At the MACE-MPA-0+D3(BJ) (machine-learned potential) level, Te-site Bi (Bi_Te) in Ga₃InSe₃Te [No. 156] (substitution level 1/4) shows a substitutional energy of 1.13 eV.
According to r²SCAN, Hf-site Na (Na_Hf) in C₃HfNTi₃ [No. 160] (substitution level 1/4) has a substitutional energy of 4.96 eV.
According to SevenNet-l3i5 (machine-learned potential), Ga-site Fe (Fe_Ga) in AlGa₂N₄Sc [No. 65] (substitution level 1/8) has a substitutional energy of 0.61 eV.
According to GGA-PBEsol, Ga-site Se (Se_Ga) in silver gallium ditelluride [No. 122] (substitution level 1/8) has a substitutional energy of 2.21 eV.
According to GGA-PBEsol, Zn-site Ga (Ga_Zn) in As₃GeInZn [No. 8] (substitution level 1/6) has a substitutional energy of 0.00 eV.
According to GAM, Ge-site Ga (Ga_Ge) (next to 3 Si and 1 Sn) in Ge₂Si₅Sn [No. 6] (substitution level 1/8) (remark: doubtful: it includes the strain energy of another functional's geometry) has a substitutional energy of 0.55 eV.
According to DFT-LDA, Ta-site Nb (Nb_Ta) (site 1 of 2) in C₂InPTa₄ [No. 187] (substitution level 1/16) (remark: doubtful: it includes the strain energy of another functional's geometry) has a substitutional energy of -0.11 eV.
According to DFT-LDA, Pt-site Ir (Ir_Pt) in PdPt₂Si₄ [No. 166] (substitution level 1/8) (remark: doubtful: it includes the strain energy of another functional's geometry) has a substitutional energy of -0.06 eV.
At the r²SCAN level, In-site Al (Al_In) in AuHfIn [No. 187] (substitution level 1/12) shows a substitutional energy of -0.69 eV.
At the GGA-PBEsol level, S-site Te (Te_S) (site 6 of 7) in Ag₄CdGe₂S₇ [No. 9] (substitution level 1/14) shows a substitutional energy of 0.61 eV.
According to PET-OMat-S+D3(BJ) (machine-learned potential), Al-site Li (Li_Al) in w-aluminium nitride (substitution level 1/36) has a substitutional energy of 4.99 eV.
At the r²SCAN level, C-site B (B_C) (site 2 of 3) in C₃Hf₄N₄Zr₃ [No. 8] (substitution level 1/9) shows a substitutional energy of 1.07 eV.
At the DFT-LDA level, B-site Pb (Pb_B) (4-fold site) in magnesium tetraboride [No. 62] (substitution level 1/32) (remark: doubtful: it includes the strain energy of another functional's geometry) shows a substitutional energy of 6.05 eV.
According to r²SCAN, Sn-site Sb (Sb_Sn) in Ga₂SnTi₅ [No. 69] (substitution level 1/4) has a substitutional energy of -0.70 eV.
According to PET-OMat-S (machine-learned potential), W-site Zn (Zn_W) in tungsten hemiboride [No. 140] (substitution level 1/16) has a substitutional energy of 1.43 eV.
At the r²SCAN level, Ni-site Pt (Pt_Ni) in IrNi [No. 166] (substitution level 1/16) shows a substitutional energy of 0.08 eV.
At the PET-OMAD-S (machine-learned potential) level, Zr-site Mo (Mo_Zr) (13-fold site) in Co₂Si₄Zr₃ [No. 12] (substitution level 1/9) shows a substitutional energy of 1.52 eV.
At the GGA-PBEsol level, Nb substituting for V in VMo [Pm-3m] (1 in 16) shows a substitutional energy of 0.24 eV.
According to SevenNet-l3i5 (machine-learned potential), Se-site S (S_Se) (site 7 of 7) in Mg₃Se₇Zn₄ [No. 160] (substitution level 1/21) has a substitutional energy of -0.39 eV.
According to MS-PBEl, S-site Cl (Cl_S) (3-fold site) in Hf₅S₈ [No. 166] (substitution level 1/16) (remark: doubtful: it includes the strain energy of another functional's geometry) has a substitutional energy of 0.28 eV.
At the r²SCAN level, P substituting for O (next to 2 Ru) in Ca2Ru2O7 [I41/amd] (1 in 28) shows a substitutional energy of 4.33 eV.
At the r²SCAN level, Fe-site Mn (Mn_Fe) in Fe₂Si₂U [No. 139] (substitution level 1/10) (remark: doubtful: it includes the strain energy of another functional's geometry) shows a substitutional energy of 0.17 eV.
At the HSE level, O-site Si (Si_O) (next to 2 Sn) in lanthanum stannate [No. 227] (substitution level 1/28) shows a substitutional energy of 9.32 eV.
At the r²SCAN level, Ir-site Au (Au_Ir) in Ir₂ZnZr [No. 225] (substitution level 1/16) shows a substitutional energy of 1.25 eV.
At the SG4 level, S-site Te (Te_S) (site 1 of 3) in Cd₂S₃Se₃Zn₄ [No. 156] (substitution level 1/12) shows a substitutional energy of 0.64 eV.
According to r2SCAN+D4, Sb substituting for S (site 3 of 4) in Zn8S4Se3Te [P3m1] (1 in 12) (remark: doubtful: it includes the strain energy of another functional's geometry) has a substitutional energy of 3.19 eV.
At the rSCAN level, Cd substituting for Sn in MoSn2 [I4/mcm] (1 in 16) (remark: doubtful: it includes the strain energy of another functional's geometry) shows a substitutional energy of 0.89 eV.
According to HSE, Co-site Ga (Ga_Co) in L12 Co₃V (substitution level 1/24) has a substitutional energy of -0.94 eV.
According to optPBE-vdW, Au substituting for Ni in NiWO4 [P2/c] (1 in 4) (remark: not the ground state; doubtful: it includes the strain energy of another functional's geometry) has a substitutional energy of 3.21 eV.
According to GGA-PBEsol, N-site S (S_N) (next to 1 In, 2 Sc and 3 Y) in In₂N₈Sc₃Y₃ [No. 10] (substitution level 1/16) has a substitutional energy of 0.56 eV.
According to MACE-MPA-0 (machine-learned potential), In-site Cd (Cd_In) in As₃Ga₄In₂Sb₃ [No. 157] (substitution level 1/6) has a substitutional energy of 0.09 eV.
At the DFT-LDA level, As-site Sn (Sn_As) (site 1 of 2) in As₂Ga₅N₂Sb [No. 160] (substitution level 1/8) (remark: doubtful: it includes the strain energy of another functional's geometry) shows a substitutional energy of 1.47 eV.